compound & symmetry & theory & remark & formation energy [eV atom⁻¹] \\
\hline
Nb-Ru compound NbRu2 & I4/mmm & HSE06 & doubtful: it includes the strain energy of another functional's geometry & -0.1 \\
Cs5H4F & R-3m & r²SCAN & - & -0.8 \\
Pt2PdTe3Se3 & R3 & vdW-DF3-opt2 & - & -0.3 \\
titanium tantalum aluminum carbide TiTa2AlC2 & P63/mmc & r²SCAN & - & -0.8 \\
calcium mercury oxide CaHgO2 & P63/mmc & r²SCAN & - & -1.9 \\
Al4NPAs2 & P-4m2 & r²SCAN & - & -0.7 \\
LiBaAlBi2 & I-4m2 & r²SCAN & - & -0.7 \\
zinc mercury sulfide ZnHg3S4 & R3m & rSCAN & doubtful: it includes the strain energy of another functional's geometry & -0.4 \\
lutetium nickel phosphide LuNi2P2 & P-3m1 & LDA & doubtful: it includes the strain energy of another functional's geometry & -1.0 \\
KLuO2 & P63/mmc & SevenNet-l3i5 (machine-learned potential) & - & -2.8 \\
Zr2WRh & P4/mmm & vdW-DF-cx & - & -0.4 \\
KVBr6 & C2/m & r²SCAN & - & -1.2 \\